Simulation summary

Calculations on Cu(111) with an adlayer of Al atoms (0.9 nm² of surface per periodic cell) with rev-vdW-DF2 (remark: lies above a mixture of thinner and denser layers in rev-vdW-DF2) yield a work function of the adsorbate-covered surface at 11.1 per nm² of 4.50 eV and a q_Bader per adsorbate (average, 11.1 nm⁻²) of 0.40 e.

Calculations on the aqueous cleavage of the Hf-O bond of Hf(OH)3-OAl(OH)2(H2O) (a cluster model of doped or mixed HfO2) by H3PO4 (3 further explicit waters, etchant at 1 mol/L, a path on which the metal first binds the new group) with ωB97M-V/C-PCM//B3LYP-D4 (remark: this method missed its lab check; no saddle was found, so a constrained structure stands in for it; in ωB97M-V/SMD it lies below a neighboring minimum, so is no barrier from that side; includes the metal's uptake of water; the metal may hold too few waters; forms with a further bridge, which can be much lower, were left out) yield a Gibbs free energy of the first transition state (Hf-O bond formation) relative to the separated reactants at 25 °C of -33.0 kJ mol⁻¹.